DFT results

CsYHgBr6 (P312) (at 3 GPa) was studied in HISS, where its theoretical bandgap equals 3.5 eV.
Within HSE06, Ca2Ga3 (Immm) is found to have an atomic volume of 24 Å³ per atom.
Within PBEsol, isokite (CaMgPO<sub>4</sub>F) (+1.12% shear strain between [100] and [010]) is found to have an E<sub>strain</sub> of -0.078 meV/atom and a tangential stress of 0.170 GPa.
TiV<sub>5</sub>Sb<sub>2</sub> (P-4m2) was studied in HSEsol, where its theoretical bandgap equals 0.0 eV.
Within r²SCAN+D3(BJ), 2H delafossite silver aluminate (+1.5% biaxial strain in the (11-20) plane) is found to have a theoretical minimum direct band gap of 2.736 eV.
SbSBr (antimony sulfobromide) (C2/m) (at 2 GPa) was studied in vdW-DF2 (remark: without LO-TO splitting), where its ω<sub>max</sub>(Γ) equals 287 cm-1.
Within PBEsol, ZnSc<sub>4</sub>Zr (P4/mmm) is found to have an average DOS within approximately ±0.2 eV of the Fermi level of 1.312 states/eV per atom, a Voigt–Reuss–Hill shear modulus of 37.30 GPa, an isotropic Young's modulus in the Voigt–Reuss–Hill (VRH) scheme of 94.31 GPa, a C11 of 113.1 GPa, a C12 of 31.65 GPa and a C13 of 54.03 GPa.
PF<sub>3</sub> (phosphorus trifluoride) (Ama2) (at 1 GPa) was studied in LDA, where its atomic volume equals 14 Å³ per atom.